- corundum (Al2O3), Ag interstitial defect, charge 0, spin 1/2, about C3 symmetry, nucleus: Ag with 2 Al at 2.17 to 2.41 Å and 6 O at 2.22 to 2.27 Å, part of the defect, 2.17 Å from the atom with the most spin: HSE (remark: transition-metal guests' couplings missed their lab check; this charge is never the stable one) anisotropic ¹⁰⁷Ag hyperfine constant b (A_∥ = a + 2b) -21.7 MHz